Simulation summary

compound; system; theory; remark; result
bare TiN(100); "H2 adsorbed on a full inhibitor layer of methanethiol (bound by MeSH → CH3S* + ½ H2; 6.2 per nm²), 1.78 nm² cell"; r²SCAN+rVV10; -; "adsorption-induced change in cell dipole moment, positive with the positive end outward 0.02 e Å; ΔΦ -0.03 eV; shift in the adsorption energy due to zero-point vibrations 0.15 eV; entropy of adsorption in the harmonic approximation at 250 °C and 1 bar -117 J/(mol K)"
a-HfO2 slab with 6.7 surface OH per nm²; acetone adsorbed, simulation cell cross-section 1.19 nm²; r²SCAN+rVV10; one patch of a glass that a learned potential made; "adsorption-induced change in cell dipole moment, positive with the positive end outward 0.33 e Å; shift in the adsorption energy due to zero-point vibrations 0.05 eV; entropy of adsorption in the harmonic approximation at 250 °C and 1 bar -171 J/(mol K)"
amorphous Al2O3 with 7.2 OH/nm² after Ru(chd)(CO)3 → Ru(chd)(CO)2* + CO; H2 adsorbed, simulation cell cross-section 1.11 nm²; r²SCAN+rVV10; "one patch of a glass that a learned potential made; the slab has a lower form"; "adsorption-induced change in cell dipole moment, positive with the positive end outward 0.00 e Å; shift in the adsorption energy due to zero-point vibrations 0.06 eV; entropy of adsorption in the harmonic approximation at 250 °C and 1 bar -81 J/(mol K)"
a-SiO2 with a Si-CH3 coverage of 4.1 nm⁻²; tetrakis(ethylmethylamido)hafnium adsorbed, simulation cell cross-section 1.45 nm²; r²SCAN+rVV10; "one patch of a glass that a learned potential made; the slab may have a lower form"; "adsorption-induced change in cell dipole moment, positive with the positive end outward -0.08 e Å; shift in the adsorption energy due to zero-point vibrations 0.04 eV; entropy of adsorption in the harmonic approximation at 250 °C and 1 bar -217 J/(mol K)"
bare cubic TaN(100), distorted; (ethylcyclopentadienyl)(pyrrolyl)ruthenium adsorbed, simulation cell cross-section 1.54 nm²; r²SCAN+rVV10; "a structure isn't fully relaxed; the adsorbed molecule has a nearly broken bond; the ideal slab's distortion is peculiar to this cell"; "adsorption-induced change in cell dipole moment, positive with the positive end outward 0.24 e Å; ΔΦ -0.22 eV; shift in the adsorption energy due to zero-point vibrations 0.00 eV; entropy of adsorption in the harmonic approximation at 250 °C and 1 bar -195 J/(mol K)"
bare Ru(0001); bis(1-dimethylamino-2-propoxo)copper adsorbed, 1.57 nm² cell; r²SCAN+rVV10; the adsorbed molecule has a nearly broken bond; "adsorption-induced change in cell dipole moment, positive with the positive end outward 1.65 e Å; ΔΦ -1.91 eV; shift in the adsorption energy due to zero-point vibrations -0.04 eV; entropy of adsorption in the harmonic approximation at 250 °C and 1 bar -217 J/(mol K)"
H-terminated Ge(100)-(2×1), one H per surface dimer atom; Si2H6 adsorbed, simulation cell cross-section 1.28 nm²; r²SCAN+rVV10; -; "adsorption-induced change in cell dipole moment, positive with the positive end outward -0.02 e Å; shift in the adsorption energy due to zero-point vibrations 0.03 eV; entropy of adsorption in the harmonic approximation at 250 °C and 1 bar -139 J/(mol K)"
Si(100)-(2×1), with one NH2 and one H on each dimer, and every NH2 on the same side of the row; MoO2Cl2 adsorbed, 1.18 nm² cell; r²SCAN+rVV10; -; "adsorption-induced change in cell dipole moment, positive with the positive end outward -0.75 e Å; shift in the adsorption energy due to zero-point vibrations 0.10 eV; entropy of adsorption in the harmonic approximation at 250 °C and 1 bar -208 J/(mol K)"
a-WO3 (4.1 OH nm⁻²), modelling the native oxide of tungsten, bearing the surface product of O-H* + MoO2Br2 → O-MoO2Br* + HBr; H2 adsorbed, simulation cell cross-section 1.46 nm²; r²SCAN+rVV10; one patch of a glass that a learned potential made; "adsorption-induced change in cell dipole moment, positive with the positive end outward 0.01 e Å; shift in the adsorption energy due to zero-point vibrations 0.05 eV; entropy of adsorption in the harmonic approximation at 250 °C and 1 bar -69 J/(mol K)"
amorphous Si3N4 with 4.3 NH2 and 4.3 NH per nm², carrying the product of Mo(MeCp)(CO)2(NO) → Mo(MeCp)(CO)(NO)* + CO; H2 adsorbed, simulation cell cross-section 1.16 nm²; r²SCAN+rVV10; "one patch of a glass that a learned potential made; the reference surface relaxed to a lower form; the slab has a lower form"; "adsorption-induced change in cell dipole moment, positive with the positive end outward 0.02 e Å; shift in the adsorption energy due to zero-point vibrations 0.08 eV"
pristine Co(0001); dimethylbis(methylcyclopentadienyl)hafnium adsorbed, simulation cell cross-section 1.47 nm²; r²SCAN+rVV10; -; "adsorption-induced change in cell dipole moment, positive with the positive end outward 1.43 e Å; ΔΦ -1.75 eV; shift in the adsorption energy due to zero-point vibrations -0.07 eV; entropy of adsorption in the harmonic approximation at 250 °C and 1 bar -230 J/(mol K)"
bare C54-TiSi2(001); "H2O adsorbed on a full inhibitor layer of bis(dimethylamino)dimethylsilane (bound by SiMe2(NMe2)2 → SiC4H12N* + C2H6N*; 1.3 per nm²), 1.57 nm² cell"; r²SCAN+rVV10; the slab has a lower form; "adsorption-induced change in cell dipole moment, positive with the positive end outward 0.04 e Å; ΔΦ -0.05 eV; shift in the adsorption energy due to zero-point vibrations 0.08 eV; entropy of adsorption in the harmonic approximation at 250 °C and 1 bar -139 J/(mol K)"
disordered RuO2 on Ru(0001) with an OH density of 3.8 nm⁻² (ruthenium native-oxide model); "H2 adsorbed on a full inhibitor layer of aniline (bound by aniline + OH* → C6H6N* + H2O; 3.8 per nm²), simulation cell cross-section 1.57 nm²"; r²SCAN+rVV10; one patch of a glass that a learned potential made; "adsorption-induced change in cell dipole moment, positive with the positive end outward -0.01 e Å; ΔΦ 0.00 eV; shift in the adsorption energy due to zero-point vibrations 0.07 eV; entropy of adsorption in the harmonic approximation at 250 °C and 1 bar -84 J/(mol K)"
pristine Cu(111); "H2O adsorbed on a full inhibitor layer of 1,2,4-triazole (bound by triazole → C2H2N3* + ½ H2; 5.4 per nm²), simulation cell cross-section 1.48 nm²"; r²SCAN+rVV10; includes a rearrangement of the surface; "adsorption-induced change in cell dipole moment, positive with the positive end outward 0.04 e Å; ΔΦ -0.04 eV; shift in the adsorption energy due to zero-point vibrations 0.11 eV; entropy of adsorption in the harmonic approximation at 250 °C and 1 bar -154 J/(mol K)"